Calculations on Al2B3P4As (space group #160) with HISS yield a calculated E_g (direct) of 2.699 eV.